| Compound | Space group | Case | Method | Remark | Result |
|---|---|---|---|---|---|
| TaN | P-62m | argon trapped by the tantalum vacancy, minimum-energy site among the crystallographically distinct Ta positions | PBEsol on rescaled r²SCAN geometries | not checked against measurements; the small cell strains the interstitial, raising its energy; includes the vacancy's move to another kind of site | log10 of the vacancy concentration per host atom required to trap 50% of the Ar at 100 °C -99.0; log10 of the vacancy concentration per host atom required to trap 50% of the Ar at 400 °C -55.2; log10 of the vacancy concentration per host atom required to trap 50% of the Ar at 800 °C -35.0 |
| Si3H8 adsorbed on Si-terminated CoSi2(111) precovered with 2.7 Me-amd per nm² | - | 1.49 nm² cell, Me-amd: N,N'-dimethylacetamidinate | rev-vdW-DF2 | the layer has a lower arrangement that the search missed | intra-adsorbate Si–H bond length 1.50 Å; d(Si–Si) in the adsorbate 2.35 Å |
| amorphous In-Ga-Zn-O (In:Ga:Zn = 2:1:1) | - | O atom (bonded to 2 In and 2 Zn; 3.19 Å from the defect) at interstitial H (charge +1; as a hydroxyl; nearest metals Zn at 2.5 Å, In at 2.5 Å, Ga at 2.7 Å, In at 2.7 Å and In at 2.9 Å) | LAK on r²SCAN geometries | such values missed their lab check; a learned potential made the glass; includes a lasting rearrangement of the glass | ¹⁷O quadrupolar coupling constant C_Q 2.15 MHz |
| Cd-doped layered hexagonal ZnO (8.33% of cation sites, layers held flat) | - | epitaxial constraint: wurtzite-phase (0001), biaxial strain +2%, single quasirandom configuration, Zn44Cd4O48 | DFT-PBEsol | not checked against measurements | cell parameter a 3.325 Å; lattice constant c 4.766 Å |
| monoclinic HfO2 | - | (N_O–Vac_O) defect complex, 3-fold Hf-coordinated O site (mean distance 2.08 Å) and 3-fold Hf-coordinated O site (mean distance 2.08 Å), total magnetic moment 0 μB for q = +3 and 1 μB for q = +2, metastable configuration for q = +2 | DD-r²SCAN | one charge is never the lowest (negative U) | trap level E_t − E_v (3+/2+) 4.15 eV; trap depth E_c − E_t (3+/2+) 2.43 eV |
| clean GaP(110) | - | etch step CH3Cl(g) → CH3 (on 1 P) + Cl (on 1 Ga) (CH3Cl breaking its C-Cl bond), lateral cell area of 1.25 nm² | r²SCAN+rVV10 | not checked against measurements | activation energy E_a, referenced to the adsorbed state 0.66 eV; energy of the transition state relative to the isolated reactants 0.07 eV; energy barrier for the back reaction 1.92 eV; E_a,overall (largest rise from any state to a later one) 0.66 eV |
| GaN | - | (As_N–Zn_Ga) defect complex, global-minimum configuration found for each charge state | DFT-HSE06 | the spin is unsure; not checked against measurements | V_rel (q = +1, E_F = VBM) 16.7 Å3; defect relaxation volume in charge state +1 at E_F = E_CBM 22.8 Å3; biaxial strain coefficient of the formation energy ((001) plane, tensile strain positive) in charge state +1, Fermi energy at the valence-band maximum -268 meV/%; dE_f/dε for uniaxial stress ∥ [100] (ε > 0 in tension, q = +1, E_F = E_VBM, min. over orientations) -166 meV/%; strain coefficient of the formation energy (tension positive) for uniaxial loading along [100] with free lateral relaxation, most positive over orientations, charge +1, Fermi level at E_V -54 meV/% |
| SiI2OCH3* → SiIOCH3* + I* on Si-terminated ZrSi2(021) (c < a < b) | - | - | harmonic transition-state theory on rev-vdW-DF2 | this method missed its lab check on barriers | log10 of the forward rate constant in s⁻¹ at 200 °C 11.1; log10 of the forward rate constant in s⁻¹ at 300 °C 11.4; log10 of the forward rate constant in s⁻¹ at 400 °C 11.7; log10 k_b (s⁻¹ per site, unit coverages) at 300 °C 4.9 |
| reaction of [Zr(C5H7O2)(OH)3(H2O)] with C5H8O2 in water to give [Zr(C5H7O2)2(OH)2] and 2 H2O | - | ligand, in any protonation state: acetylacetonate | LC-ωPBE-D3(BJ)/SMD//B3LYP-D4 with no outer waters | not checked against measurements, and ωB97M-V/SMD's mean absolute error on binding constants is 9.3 log units | log10(K_eq) at T = 25 °C 4.3 |
| wurtzite ZnS with Cd on 4.17% of the cation sites | - | stress-free, one quasi-random Zn46Cd2S48 cell, single domain | r²SCAN+rVV10 | not checked against measurements | e33 0.23 C/m2; e31 -0.18 C/m2; e15 -0.13 C/m2; effective thin-film piezoelectric coefficient e31,f -0.25 C/m2 |
| nitrided SiO2 on the polar faces of 4H-SiC | - | C atom (bonded to 4 Si at 1.78 to 1.87 Å; 2.7 Å from the defect's centre; 1.6 Å into the 4H-SiC from the interface at the Si face (0001) of 4H-SiC) at interstitial H (charge +1; 1.1 Å into the amorphous SiO2 from the interface at the Si face (0001) of 4H-SiC) in a stack | DFT-HSE06 | one small model of the interface | net charge on C from ground-state IAO population analysis -1.09 e |
| Mo2C | Pbcn | Ti diffusion by exchange with a vacancy, substituting for Mo, with an Mo vacancy partner, cell setting a < c < b | optB86b-vdW on r²SCAN geometries | not checked against measurements | binding energy of the solute–vacancy pair (positive values mean binding) 0.01 eV |
| V_O with added H near the a-ZrO2/a-Al2O3 interface | - | 1.9 Å from interface 1 on the amorphous Al2O3 side | DFT-HSE06 | one site in one model; a lower structure may be missing; the passivant doesn't stay bonded at the defect; not checked against measurements | energy gain on capture of a free H atom (positive if bound) without change of the charge state +2 -0.10 eV |
| aqueous oxidation of the Ge-Ge bond of Ge(OGeH3)2(GeH3)-GeH3 (a cluster model of germanium under its native oxide) by peracetic acid | - | 3 additional explicit water molecules, 1 M etchant, stepwise oxidation | PBE0-D3(BJ)/SMD//B3LYP-D4 | this method missed its lab check | Gibbs free energy of association of the separated reactants into the reactant complex at 25 °C 10.8 kJ mol⁻¹; G(TS1) − ΣG(isolated reactants) at 25 °C (Ge–O bond formation and 4 H transfers) 69.4 kJ mol⁻¹; G(adduct intermediate) − G(separated reactants) at 25 °C 36.8 kJ mol⁻¹; Gibbs energy of the second transition state relative to the separated reactants, 2 Ge-O bonds form, Ge-Ge breaks and O-O breaks, 25 °C 87.3 kJ mol⁻¹; relative Gibbs energy of the post-reaction complex (25 °C, separated reactants as zero) -354.2 kJ mol⁻¹ |
| amorphous Ga-Zn oxide (Ga:Zn = 1:1) | - | O atom (bonded to 2 Ga and 1 Zn at 1.83 to 1.90 Å), defect-free, quenched sample 4 | DFT-r2SCAN | such values missed their lab check; a learned potential made the glass | ¹⁷O quadrupolar coupling constant C_Q 5.05 MHz; asymmetry parameter η of the electric field gradient tensor 0.32 |
| a 4-atom Co cluster on bare Si(100), with buckled dimers (p(2×2)) | - | unreacted with the surface | DFT-PBEsol | the same calculation in r2SCAN+rVV10 missed its lab check; an atom lies within the surface; may include a change of the surface itself; the two forms lie at unlike depths, so it's no preference of shape; rests on an intact structure that is metastable against reacting with the surface; its magnetic state differs between methods; the flat form isn't level | energy of the heaped or upright form relative to the flat-lying form 3.07 eV |
| zircon-type HfSiO4 | - | Mn_i | r²SCAN with HSE06 band edges | a lower state may be missing; less sure for a partly filled d or f shell; a charge may not be stable; the host's gap may be too narrow | trap level E_t − E_v (1+/0) 5.57 eV; trap depth E_c − E_t (1+/0) 1.68 eV; trap level E_t − E_v (0/1-) 5.75 eV; trap depth E_c − E_t (0/1-) 1.49 eV; trap level E_t − E_v (1-/2-) 5.95 eV; trap depth E_c − E_t (1-/2-) 1.29 eV |
| slab of Si0.5Ge0.5(100)-(2×1) with one Cl at each end of every surface dimer | - | one impact of a neutral 25 eV Kr atom, vertical incidence, aimed 0.1 Å from the highest Si, line passing 0.64 Å from an Cl at z = +1.9 Å and 0.10 Å from an Si at z = 0 (z up from the top), slab 0 K, depth below the host's top atom, negative above | r²SCAN molecular dynamics | one trajectory, not a mean | E_kin,slab(t = 57.8 fs) 16.06 eV; E_kin,slab(t = 76.2 fs) 13.50 eV; E_kin,slab(t = 132.5 fs) 6.25 eV; E_kin,slab(t = 216.5 fs) 5.40 eV; E_kin,slab(t = 258.5 fs) 5.65 eV; E_kin,slab(t = 336.5 fs) 5.39 eV |
| TaP | I4_1md | freestanding [100]-oriented nanowire, 2.05 nm in diameter,, modeled as a periodic Ta35P35 cell of 70 atoms | PBEsol on rescaled r²SCAN geometries | not checked against measurements; partly reconstructed from the ideal cut | energy per atom relative to the bulk crystal at 0 K 0.524 eV atom⁻¹; (E − E_bulk)/A at 0 K (A the nominal surface area) 2.77 J m⁻² |
| pristine W(110) slab | - | band of the W-F stretch of F bonded to Mo and W (mixed with the antisymmetric Mo-F stretch of F bonded to Mo and W; 3 modes per cell) at the reacting site after the step MoF6 → MoF5* + F*, lateral cell size 1.1 nm² | r²SCAN+rVV10 | not checked against measurements; the product may have lower forms | IR band intensity per simulation cell (electric field along the surface normal) 1.0 km/mol |
| 4H-SiC | - | (Be_Si–F_i) defect complex, 4H host, defect with charge 0 and Cs point-group symmetry | HSE06 at r²SCAN's lattice | - | F–C bond length at the defect 1.476 Å; Be–F bond length at the defect 1.520 Å |
| perovskite-type SrHfO3 with 2 In on the Hf sublattice and 1 vacancy on the O sublattice per 8 formula units | - | lowest-energy config. found, stress = 0, SG Pm, pseudocubic a ≤ b ≤ c, single domain, 0 K, const. strain | DFT-PBEsol | the same calculation in r2SCAN+rVV10 missed its lab check | smallest principal static dielectric constant ε_s,min 22.5; principal static dielectric constant ε_2 (ε_1 ≤ ε_2 ≤ ε_3) 25.6; largest principal static dielectric constant 28.1 |
| amorphous In-Zn oxide (In:Zn = 5:1) | - | O atom (bonded to 3 In and 1 Zn; 3.90 Å from the defect) at interstitial H (charge -1; as H on metal; nearest metals In at 1.8 Å, In at 2.3 Å, In at 2.5 Å, In at 3.1 Å and In at 3.1 Å) | DFT-r2SCAN | such values missed their lab check; a learned potential made the glass; usually not the lowest form at this charge; includes a lasting rearrangement of the glass | ¹⁷O quadrupolar coupling constant C_Q 3.72 MHz; asymmetry parameter η of the electric field gradient tensor 0.42 |
| AlN | - | (Be_Al–Vac_N) defect complex, charge 0, Cs symmetry, atom: the defect's Be, with 3 N as neighbours | HSE06 at r²SCAN's lattice | - | highest single-atom vibrational wavenumber with all other atoms frozen 672 1/cm |